## tetragonal Ti2NbZn3 (P4/mmm)
r2SCAN meta-GGA results
mean Bader basin volume (Ti): 12.2 Å³
mean Bader basin volume (Nb): 16.2 Å³
mean Bader basin volume (Zn): 17.6 Å³

## Ca3Al2N4 (Pnnm)
HSE06 hybrid DFT results
computed band gap: 2.85 eV